First-principles data

Crystal; Symmetry; Functional; Density [g/cm³]; Mean distance to the nearest neighbour [Å]; Lattice constant a [Å]; Mean distance from the Au site to its 6 nearest neighbours [Å]
cubic Cs2AuSbCl6; #225; r²SCAN; 4.341; 2.881; 10.69; 2.690